Calculated properties

formula  symmetry  case  functional  remark  E − E$_{FM}$ (reference started ferromagnetic) [meV per Fe atom]
Ag$_2$AlFeCl$_6$I$_2$  #1  ISPIN = 1  PBEsol+U  doubtful: it includes the strain energy of another functional's geometry  3229
Fe$_5$Pt$_6$Pd  #65  ISPIN = 1  GAM  doubtful: it includes the strain energy of another functional's geometry  1544
Fe$_8$Au  #71  ISPIN = 1  HSE03  doubtful: it includes the strain energy of another functional's geometry  2007
Ta$_2$WFe  #123  ISPIN = 1  HISS  doubtful: it includes the strain energy of another functional's geometry  425.5